DFT-r2SCAN gives the selenium–vacancy complex (Se_{P}–V_{In}) in zinc-blende indium phosphide (space group F-43m) (ground-state structure at each charge state q) a lowest principal value of the elastic dipole tensor for q = -1, EF = E_VBM (positive = expansive) of -8.1 eV, an intermediate principal value of the elastic dipole tensor (positive = expansive) for charge state -1, Fermi level at the VBM of -3.8 eV and a highest elastic dipole principal value for the defect with charge -1, Fermi level at the top of the valence band (expansion positive) of -3.5 eV. HISS gives an O vacancy occupied by a single H atom in amorphous In-Sn-Zn-O (In:Sn:Zn = 1:1:1) (site average) (remark: a learned potential made the glass; not checked against measurements; leaves out levels buried in the valence band, so may be too shallow; some of its traps are shallow in r2SCAN, and may ionise in a larger cell) a filled Kohn-Sham defect level relative to the conduction band minimum, charge -1 of -1.16 eV. PBEsol ΔSCF on r2SCAN+rVV10 geometries gives an N atom (in C8H24N4Ta; bonded to 2 C and Ta; accepting an H bond from O; one of 4 alike) of the adsorbed product of the step O-H* + Ta(NMe2)5 → O-Ta(NMe2)4* + HNMe2 on amorphous Ta2O5 with a surface OH density of 4.7 nm⁻² (adsorbed at an areal density of 0.79/nm²) (remark: not checked against measurements; one small patch, and a learned potential made the glass; the surface is metastable, as it has a lower form; the product may have lower forms) a N 1s binding energy shift with respect to N bonded to 2 C and Ta in gaseous pentakis(dimethylamido)tantalum, average of 5 such atoms of -0.61 eV. DFT-HSE06 predicts that Ag on Zn's site next to Na on Zn's site in wurtzite ZnO (space group P63mc) (charge 0, spin 1, about Cs symmetry, nucleus: Zn with 4 O at 1.95 to 2.02 Å, 3.25 Å from the atom with the most spin, mean of 2 alike) (remark: the isotropic part lacks core polarization) has a ⁶⁷Zn principal hyperfine coupling constant (smallest in magnitude) of -3.67 MHz, an intermediate-magnitude principal value of the ⁶⁷Zn hyperfine tensor of -4.91 MHz and a ⁶⁷Zn HFC tensor eigenvalue of greatest magnitude of -5.23 MHz.